DFT results

* LiInMn2Sn2 (No. 74): GGA-PBEsol formation energy 0.06 eV/atom
* Au3TaSSe3 (No. 160): HSE formation energy -0.42 eV/atom
* CaCu3B2 (No. 191): HSE (remark: doubtful: it includes the strain energy of another functional's geometry) formation energy 0.27 eV/atom
* Ti2Mo (No. 123): HSE formation energy 0.05 eV/atom
* AuAg3In2 (Amm2): HSE formation energy -0.09 eV/atom
* TiFe4S4 (No. 87): PET-OMat-S (machine-learned potential) formation energy -0.46 eV/atom
* Cr3W5 (Im-3m): HSE formation energy 0.41 eV/atom
* Y2In2SeS5 (No. 1): GGA-PBEsol formation energy -1.29 eV/atom
* WMoSSe3 (No. 156): rev-vdW-DF2 formation energy -0.70 eV/atom
* ScTaB2 (No. 38): HSE (remark: doubtful: it includes the strain energy of another functional's geometry) formation energy -0.71 eV/atom
* MgCd3HgO5 (No. 1): LDA formation energy -1.26 eV/atom
* CsK2Br3 (No. 164): LDA (remark: doubtful: it includes the strain energy of another functional's geometry) formation energy -1.97 eV/atom